First-principles data

Compound, Case, Theory, Remark, Nuclear quadrupole coupling constant C_Q of ¹⁷O [MHz]
low-density a-InGaZnO4 (ρ = 5.24 g/cm³), "O atom (bonded to 2 In, 1 Ga and 1 Zn; 2.65 Å from the defect) at interstitial H (charge -1; as H on metal; nearest metals Ga at 1.6 Å, Ga at 2.5 Å, In at 2.7 Å, Ga at 3.2 Å and Ga at 3.8 Å)", LAK on r2SCAN geometries, such values missed their lab check; a learned potential made the glass; usually not the lowest form at this charge, 2.39